First-principles data

## FeSbO2Cl (P1, triclinic), recoil-free γ-ray resonance absorption by antimony-121
r2SCAN+rVV10 results
average isomer shift relative to InSb: -4.55 mm/s

## Hf10CuSb5 (I422, tetragonal), recoil-free γ-ray resonance absorption by antimony-121
r2SCAN meta-GGA results
average isomer shift relative to InSb: 2.53 mm/s

## Rh4SnSb3 (Pm, monoclinic), recoil-free γ-ray resonance absorption by antimony-121
r2SCAN meta-GGA results
average isomer shift relative to InSb: 1.19 mm/s

## SrCu3Sb2 (C2/m), 121Sb Mössbauer spectrum
r2SCAN meta-GGA results
average isomer shift relative to InSb: 1.00 mm/s

## La2Rh3AuSb4 (P-4m2), 121Sb Mössbauer spectrum
r2SCAN meta-GGA results
average isomer shift relative to InSb: 1.57 mm/s

## SrAgSb (P21/m, monoclinic), recoil-free γ-ray resonance absorption by antimony-121
r2SCAN+rVV10 results
average isomer shift relative to InSb: 1.28 mm/s

## Sr2Pd3Sb2As (Immm), 121Sb Mössbauer spectrum
r2SCAN meta-GGA results
average isomer shift relative to InSb: 1.09 mm/s

## PdAgSb6 (C2/m, monoclinic), recoil-free γ-ray resonance absorption by antimony-121
r2SCAN+rVV10 results
average isomer shift relative to InSb: -1.88 mm/s

## Ti5Sb8 (I4122, tetragonal), recoil-free γ-ray resonance absorption by antimony-121
r2SCAN meta-GGA results
average isomer shift relative to InSb: -0.35 mm/s

## Ba2RhCuSb2 (P-6m2), 121Sb Mössbauer spectrum
r2SCAN+rVV10 results
average isomer shift relative to InSb: 1.50 mm/s

## Y2Sb2O (C2/m, monoclinic), recoil-free γ-ray resonance absorption by antimony-121
r2SCAN+rVV10 results
average isomer shift relative to InSb: -0.04 mm/s

## ScTaRh2Sb2 (Pmn21, orthorhombic), recoil-free γ-ray resonance absorption by antimony-121
r2SCAN meta-GGA results
average isomer shift relative to InSb: 2.55 mm/s

## RhPdSb4 (P21/c), 121Sb Mössbauer spectrum
r2SCAN meta-GGA results
average isomer shift relative to InSb: -0.85 mm/s

## CdSb6S8I4 (P-1, triclinic), recoil-free γ-ray resonance absorption by antimony-121
r2SCAN+rVV10 results
average isomer shift relative to InSb: -5.83 mm/s

## BaCoSb2 (Cmcm), 121Sb Mössbauer spectrum
r2SCAN+rVV10 results
average isomer shift relative to InSb: -0.07 mm/s

## ordered InSb0.75P0.25 (Pmm2, orthorhombic), recoil-free γ-ray resonance absorption by antimony-121
r2SCAN+rVV10 results
average isomer shift relative to InSb: 0.52 mm/s

## IrPdSb4 (P21/c), 121Sb Mössbauer spectrum
r2SCAN meta-GGA results
average isomer shift relative to InSb: -0.54 mm/s

## AgSb2As (P4mm), 121Sb Mössbauer spectrum
r2SCAN meta-GGA results
average isomer shift relative to InSb: -2.78 mm/s

## CrRuSb6 (C2/m, monoclinic), recoil-free γ-ray resonance absorption by antimony-121
r2SCAN+rVV10 results
average isomer shift relative to InSb: -0.57 mm/s

## La2Ir4SnSb3 (P-4m2, tetragonal), recoil-free γ-ray resonance absorption by antimony-121
r2SCAN meta-GGA results
average isomer shift relative to InSb: 2.48 mm/s

## ordered Sr0.5Ca2.5Sb2 (C2/m, monoclinic), recoil-free γ-ray resonance absorption by antimony-121
r2SCAN+rVV10 results
average isomer shift relative to InSb: 1.43 mm/s

## Sb3O(PO4)3 (P21/m, monoclinic), recoil-free γ-ray resonance absorption by antimony-121
r2SCAN meta-GGA results
average isomer shift relative to InSb: -3.27 mm/s

## InSb3S6 (Cmc21), 121Sb Mössbauer spectrum
r2SCAN+rVV10 results
average isomer shift relative to InSb: -6.40 mm/s

## BaAu2Sb2 (P21/m, monoclinic), recoil-free γ-ray resonance absorption by antimony-121
r2SCAN+rVV10 results
average isomer shift relative to InSb: -0.81 mm/s